First-principles data

We ran r2SCAN+rVV10 on the band of the antisymmetric C-H stretch of CH3 bonded to C (6 modes per cell) at the reacting site after the step O-H* + Hf(NEtMe)4 → O-Hf(NEtMe)3* + HNEtMe on α-cristobalite SiO2(101) with 4.9 single silanols per nm² (1.6 nm² cell) (remark: not checked against measurements; the product may have lower forms) and found that its per-cell infrared absorption intensity for light polarized normal to the surface is 48 km/mol.

We ran rev-vdW-DF2 on the surface reaction SiIN(CH3)2(ad) → N(CH3)2(ad) + SiI(ad) on Si-terminated MoSi2(10-11) (hexagonal phase) and found that its length of the breaking N-Si bond in the transition state is 2.57 angstrom, its absolute value of the transition-state imaginary frequency, frozen slab is 35 cm^-1, its net charge on the adsorbate at the saddle point (Bader partitioning) is -0.73 e and its zero-point energy contribution to the forward activation barrier is -0.04 eV.

We ran r2SCAN on r2SCAN+rVV10 geometries on an N atom (bonded to 2 C and Hf, and to Mo of the surface; one of 3 alike) of intact adsorbed HfCp(NMe2)3 on pristine molybdenum (110) substrate (surface coverage 0.89 nm⁻²) and found that its net Bader charge of the nitrogen atom in the ground state is -1.27 e, its atoms-in-molecules (AIM) charge on N with the core vacancy present and its charge counted is -1.22 e, its change in adsorbate Bader electron population from the ground state to the core-hole state (overestimates electron transfer) is 0.64 and its max–min spread in initial-state N 1s chemical shifts among like atoms is 0.15 eV.

We ran rev-vdW-DF2 on r2SCAN+rVV10 geometries on one H2 molecule in SiOₓ (amorphous, x = 1.75, cell formula Si40O70) (closest guest–host pair H···O at 2.63 Å, in one cell's bottleneck, bounded by a ring of 8 Si plus 7 O and centred 2.58 Å from the nearest atom of the glass without the guest) (remark: not checked against measurements; the glass is a bond-switching model) and found that its permeation barrier (highest point on the lowest-barrier path through the glass, relative to the free gas) is 0.14 eV and its percolation barrier for diffusion through the glass, measured from the deepest site is 0.28 eV.

We ran DFT (r2SCAN) on an O atom (bonded to 3 In and 1 Zn; 3.73 Å from the defect) at interstitial H (charge +1; as a hydroxyl; nearest metals Zn at 2.2 Å, In at 2.5 Å, In at 2.6 Å, In at 2.7 Å and In at 2.9 Å) in amorphous multicomponent oxide with In, Ga and Zn cations in a mole ratio of 10:1:1 (remark: such values missed their lab check; a learned potential made the glass; the sign means little, as η is near 1) and found that its electric quadrupole coupling constant C_Q of the O-17 nucleus is -1.37 MHz and its EFG asymmetry parameter η is 0.93.

We ran rev-vdW-DF2 on the elementary step CH2CHCCH* → CH2CHCC* + H* on the Si-terminated (011) surface of PtSi (axes b < a < c) (remark: this method missed its lab check) and found that its activation energy from the adsorbed reactant is 2.01 eV and its transition-state energy referenced to the vapor-phase reactant is -0.86 eV.

When TiO(C2H3O2)(H2O)4⁺ (aq) (distorted pentagonal bipyramidal, singlet, ligand bound by 2 carboxyl O; ligand, in any protonation state: acetate) is calculated with ωB97M-V/SMD//B3LYP-D4 with no outer waters, the highest occupied molecular orbital (HOMO) energy is -11.248 eV, the orbital energy of the possibly diffuse LUMO is 0.456 eV, the continuum solvation free energy ΔG_solv is -400.5 kJ/mol and the dipole moment about the center of mass is 16.69 D.

When the reaction Si-CH3 + H2O → Si-OH + CH4 of one molecule with one Si-CH3 bond in porous organosilicate glass (SiCOH) with a CH3:Si ratio of 2:3 (Si27C18O45H54 model) (a single 1.84 Å bond, picked for its low TS energy, between the attacked Si (bound to 3 O, 1 C) and the leaving C (bound to 3 H, 1 Si, angles to the bond 110°, 111°, 111°)) is calculated with r2SCAN+rVV10 (remark: the glass is a bond-switching model), the calculated Γ-point band gap of the cell before the molecule is introduced is 6.24 eV, the calculated HOMO–LUMO gap of the reactant-complex cell at Γ is 5.76 eV, the calculated Γ-point band gap of the cell at the transition state is 5.10 eV and the calculated cell bandgap at the Γ point after the reaction is 6.23 eV.

We ran hybrid DFT (HSE06) on V3GeC [Cmcm] (r2SCAN structure, axes a < c < b) and found that its mean Fermi velocity v_F is 3.81 ×10⁵ m/s.

When the reaction Ru(tmm)(CO)3 → Ru(tmm)(CO)2* + CO* (Ru(tmm)(CO)3 = tricarbonyl(trimethylenemethane)ruthenium) at a full inhibitor layer of trimethoxy(propyl)silane (bound by Si(nPr)(OMe)3 → SiC5H13O2* + CH3O*; 1.7 per nm²) on bare (100) face of TiN (1.78 nm² periodic slab model) is calculated with r2SCAN+rVV10 (remark: not checked against measurements), the reaction energy before product desorption, relative to the separated reactants is 0.22 eV.

We ran scalar-relativistic ωB97M-V on an isolated pair of neutral B and Ar atoms (lowest electronic state found, head-on collision, by centre-of-mass energy) (remark: not checked against measurements) and found that its r_min at 1000 eV is 0.2954 angstrom and its r_min at 3000 eV is 0.167 angstrom.

We ran PBE0-D3(BJ)//ωB97X-D3(BJ) on the gas-phase dissociative ionization e⁻ + La(SMe)3 → La(SMe)2⁺ + SMe + 2 e⁻ (remark: not checked against measurements) and found that its 0 K thermochemical limit for the reaction is 9.02 eV.